First-principles data

| formula | space group | system | functional | remark | formation energy from the elements [eV atom⁻¹] | measured |
|---|---|---|---|---|---|---|
| BiNaSe₂ | I4₁/amd | - | DFT-LDA | - | -0.70 | - |
| WCrTi₂C₄ | R3̄m | - | DFT (PBEsol) | - | -0.47 | - |
| HInO₂ | Pmn2₁ | - | MACE-MPA-0 (machine-learned potential) | - | -1.56 | - |
| BiSbSTe2 | C2/m | - | PBE+D3(BJ) | - | -0.27 | - |
| TiHfSi₄ | F222 | - | rev-vdW-DF2 | doubtful: it includes the strain energy of another functional's geometry | -0.49 | - |
| Sn₂Mn₆YGe₄ | P6̄m2 | - | DFT (PBEsol) | doubtful: it includes the strain energy of another functional's geometry | -0.23 | - |
| VTi₃O₈ | Cm | - | WC | doubtful: it includes the strain energy of another functional's geometry | -2.91 | - |
| Sn₄Tl₂AgCuP₈ | C2 | - | DFT (PBEsol) | - | 0.02 | - |
| CuNiCo | P3m1 | - | DFT (PBE) | - | 0.06 | - |
| Ni₁₂Pt₂Pd | C2/m | - | DFT (PBEsol) | doubtful: it includes the strain energy of another functional's geometry | 0.07 | - |
| PtSn₂S₃Se₃ | Cm | - | r²SCAN+rVV10 | - | -0.51 | - |
| GeSi₂ | C2/c | - | DFT (PBE) | - | 0.03 | - |
| Zn₂MgCdS₃Se | Cm | - | WC | - | -0.93 | - |
| rhombohedral AlBiO₃ | R3c | - | DFT (PBEsol) | - | -2.16 | - |
| Ta₆NbHfSi₈ | Amm2 | - | DFT (PBE) | - | -0.30 | - |
| Co₂MnWP₂ | Pmn2₁ | - | DFT (PBEsol) | - | -0.61 | - |
| fluorite-type CoSi₂ | Fm3̄m | - | DFT (PBEsol) | - | -0.56 | formation enthalpy = -23.6 kcal/mol (CaF2 type, 298 K) |
| AlB₂N₂P | Cm | - | PBE+D3(BJ) | - | -0.49 | - |
| Sn₄Zr₃HfS₁₆ | P2/m | - | PET-MAD-S 1.6+D3(BJ) (machine-learned potential) | - | -1.21 | - |
| PbGeAs₂ | Cm | sheet, 1-layer | PBE+D3(BJ) | - | 0.28 | - |
| TiZrBa₂O₆ | P4/mmm | - | MACE-MPA-0 (machine-learned potential) | - | -3.29 | - |
| Al6AsP2Sb3 | Cm | - | DFT (PBEsol) | doubtful: it includes the strain energy of another functional's geometry | -0.26 | - |
| ZnBa₂O₃ | C2/c | - | MACE-MPA-0 (machine-learned potential) | - | -2.31 | - |
| Zn₃CaF₈ | Pm3̄m | - | rSCAN | doubtful: it includes the strain energy of another functional's geometry | -2.91 | - |
| Ti₂LaKO₆ | I4̄2m | - | AM05 | - | -3.21 | - |
| In₃AlP₂As₂ | Pm | - | DFT (PBE) | - | -0.28 | - |
| Ge6SnC | Cm | - | SevenNet-l3i5 (machine-learned potential) | - | 0.29 | - |
| Ga₃InTe₄ | I422 | - | DFT-LDA | - | -0.24 | - |
| W₈Ti₂ZrHf | P3m1 | - | DFT (PBE) | - | -0.03 | - |
| alpha-TiNI | Pmmn | sheet, 1-layer | DFT-LDA | - | -1.61 | - |
| beta-GaS | P6₃/mmc | sheet, 1-layer | DFT (r2SCAN) | doubtful: it includes the strain energy of another functional's geometry | -0.79 | - |
| Sb₂Se₂S | - | sheet | DFT (r2SCAN) | doubtful: it includes the strain energy of another functional's geometry | -0.25 | - |